Simulation summary

bare NiSi(010), in the setting Pnma, whose b is the shortest axis, surface Ni atom (bonded to 4 Si; level with the surface's top heavy atom; one of 4 alike) / PBEsol ΔSCF on r²SCAN+rVV10 geometries (remark: its lab check passed, but had no case like this; the thin slab distorts; the surface is metastable, as it has a lower form; its calibration, in a metal, may not carry over) / nickel 2p3/2 electron binding energy below the Fermi level after calibration against a single experimental peak: 852.86 eV